Computed values

| crystal | symmetry | system | functional | result |
|---|---|---|---|---|
| GaN | - | Rh_Ga center | DFT (r2SCAN) | nearest-neighbor Rh-N distance (charge state -1) 2.12 angstrom; Rh dopant offset from the lattice site at q = -1 0.06 angstrom |
| β-Si₃N₄ | P6₃/m | Rh_Si center | hybrid DFT (HSE06) | nearest-neighbor Rh-N distance (charge state +1) 1.80 angstrom; Rh dopant offset from the lattice site at q = +1 0.23 angstrom; nearest-neighbor Rh-N distance (charge state 0) 1.84 angstrom; Rh dopant offset from the lattice site at q = 0 0.32 angstrom; nearest-neighbor Rh-N distance (charge state -1) 1.91 angstrom; Rh dopant offset from the lattice site at q = -1 0.28 angstrom |